1. La2Pd4Zn5 [Fmmm], (102) surface: RPBE surface energy 0.88 J/m2
2. Sn2Zn2SbAs3 [No. 5], (010) surface plane: r²SCAN+rVV10 surface energy 0.80 J/m2
3. In2Ru [No. 225], (331) surface plane: r²SCAN surface energy 1.12 J/m2
4. Sr8Zr7VO24 [P-1], (010) surface: r²SCAN surface energy 1.36 J/m2
5. AlRe3Hf4 [No. 47], (001) surface plane: r²SCAN surface energy 2.26 J/m2
6. GaNaO2 [No. 166], (10-14) surface plane: r²SCAN+rVV10 surface energy 0.90 J/m2
7. Cs16ClF15 [No. 225], (111) surface plane: r²SCAN (remark: perhaps lowered by a distortion) surface energy 0.19 J/m2
8. Al3BC3 [No. 185], (0001) surface plane: r²SCAN (remark: may be polar) surface energy 2.15 J/m2
9. HfNiSi2 [P4/nmm], (113) surface, no spin: r²SCAN surface energy 1.78 J/m2
10. CuPd6Fe2 [No. 69], (001) surface plane: r²SCAN surface energy 1.78 J/m2
11. Ca7HgO16 [No. 1], (01-1) surface plane: r²SCAN surface energy 0.68 J/m2
12. Sn2Cu17 [No. 166], (10-11) surface plane: r²SCAN surface energy 1.18 J/m2
13. Sr2B2O5 [No. 14], (100) surface plane: r²SCAN surface energy 0.64 J/m2
14. In4PbBi3 [I4/mcm], (310) surface: r²SCAN+rVV10 surface energy 0.50 J/m2
15. Ba8Sr8PbTi15O48 [Imm2], (110) surface: r²SCAN surface energy 1.10 J/m2
16. V2Sr2BaO8 [No. 166], (01-15) surface plane: r²SCAN+U surface energy 0.68 J/m2